First-principles data

crystal & symmetry & functional & result \\
\hline
C8H18N2O12Se2V2 & P-1 & r2SCAN+U+rVV10 & N–H nearest-neighbor distance 1.05 angstrom; H–C nearest-neighbor distance 1.09 angstrom; C–O nearest-neighbor distance 1.25 angstrom; V–O nearest-neighbor distance 1.61 angstrom; H–O nearest-neighbor distance 1.65 angstrom; O–Se nearest-neighbor distance 1.69 angstrom \\
TbNi2P2 & I4/mmm & DFT (r2SCAN) & Ni–P nearest-neighbor distance 2.26 angstrom; Tb–P nearest-neighbor distance 2.97 angstrom \\
C5H6N2O2 & Ibam & r2SCAN+rVV10 & H–N nearest-neighbor distance 1.04 angstrom; C–H nearest-neighbor distance 1.08 angstrom; C–O nearest-neighbor distance 1.23 angstrom; C–N nearest-neighbor distance 1.36 angstrom \\
TlMgTiCl6 & Cc & r2SCAN+U+rVV10 & Ti–Cl nearest-neighbor distance 2.43 angstrom; Mg–Cl nearest-neighbor distance 2.48 angstrom; Tl–Cl nearest-neighbor distance 3.13 angstrom \\
Hf2NbPd & P4/mmm & DFT (r2SCAN) & Hf–Pd nearest-neighbor distance 2.89 angstrom; Hf–Nb nearest-neighbor distance 2.91 angstrom \\
Y2Mn2GeSiC & Cm & DFT (r2SCAN) & Mn–C nearest-neighbor distance 1.89 angstrom; Mn–Si nearest-neighbor distance 2.42 angstrom; Mn–Ge nearest-neighbor distance 2.48 angstrom; Y–C nearest-neighbor distance 2.56 angstrom \\
Ba2Mg3AgBi4 & P-4m2 & r2SCAN+rVV10 & Mg–Bi nearest-neighbor distance 2.85 angstrom; Ag–Bi nearest-neighbor distance 2.99 angstrom; Ba–Bi nearest-neighbor distance 3.81 angstrom \\
CoNi2Zn4 & I4/mmm & DFT (r2SCAN) & Co–Zn nearest-neighbor distance 2.44 angstrom; Ni–Zn nearest-neighbor distance 2.44 angstrom \\
TaPt12Sn3 & P4/mmm & DFT (r2SCAN) & nearest-neighbour Pt–Pt distance 2.76 angstrom; Ta–Pt nearest-neighbor distance 2.76 angstrom; Pt–Sn nearest-neighbor distance 2.80 angstrom \\
KBeGaAs2 & C2/m & DFT (r2SCAN) & Be–As nearest-neighbor distance 2.34 angstrom; Ga–As nearest-neighbor distance 2.43 angstrom; K–As nearest-neighbor distance 3.36 angstrom \\
Ti8InSb2 & C2/m & DFT (r2SCAN) & nearest-neighbour Ti–Ti distance 2.75 angstrom; Ti–Sb nearest-neighbor distance 2.82 angstrom; Ti–In nearest-neighbor distance 2.91 angstrom \\
Rb3Y3TiSe8 & R-3m & r2SCAN+rVV10 & Ti–Se nearest-neighbor distance 2.63 angstrom; Y–Se nearest-neighbor distance 2.84 angstrom; Rb–Se nearest-neighbor distance 3.38 angstrom \\
Ni6CuZn3 & P21/m & DFT (r2SCAN) & Ni–Zn nearest-neighbor distance 2.44 angstrom; nearest-neighbour Ni–Ni distance 2.45 angstrom; Ni–Cu nearest-neighbor distance 2.47 angstrom \\
CdScPuO6 & P-31c & DFT (r2SCAN) & Pu–O nearest-neighbor distance 2.00 angstrom; Sc–O nearest-neighbor distance 2.11 angstrom; Cd–O nearest-neighbor distance 2.34 angstrom \\
Y3FeAl3Ge2 & P-62m & DFT (r2SCAN) & Fe–Al nearest-neighbor distance 2.61 angstrom; Al–Ge nearest-neighbor distance 2.78 angstrom; Y–Fe nearest-neighbor distance 2.85 angstrom \\
LuCuB5O10 & Ibam & r2SCAN+U & B–O nearest-neighbor distance 1.34 angstrom; Cu–O nearest-neighbor distance 1.97 angstrom; Lu–O nearest-neighbor distance 2.22 angstrom \\